Computed values

| compound | case | method | arsenic-75 quadrupolar coupling constant C_Q [MHz] | η | N↑ − N↓ in the atom's Voronoi cell [electrons] | local s-channel spin population (PAW-sphere projection) [electrons] | N_p↑ − N_p↓ in the atom's PAW sphere [electrons] | d-projected spin magnetization within the atom's PAW sphere [electrons] |
|---|---|---|---|---|---|---|---|---|
| ZB GaAs | N–Ga complex (N_As–Ga_As), charge +1, spin 1/2, about C1 symmetry, nucleus: As with 4 Ga at 2.44 to 2.47 Å, 4.16 Å from the atom with the most spin | HSE06 | 14.5 | 0.31 | 0.044 | 0.001 | 0.024 | 0.001 |